DFT results

Calculations on the V_I^× defect in a sheet of MnMg2I6 (36-atom host supercell) with DFT (PBEsol) yield a net magnetic moment of the simulation cell (spin only) of 19 μB and a maximum local spin moment of 4.341 μB.